Calculated properties

* K4O6SSe [P3m1, no. 156], ε_biax = -3% in the (0001) plane: r2SCAN cell length a 5.866 angstrom, lattice parameter c 7.206 angstrom, ρ 2.811 g cm⁻³, mean nearest-neighbour distance 2.007 angstrom, shortest O–X distance (X in the first shell) 1.528 angstrom, first-shell O bond distance (max.) 1.686 angstrom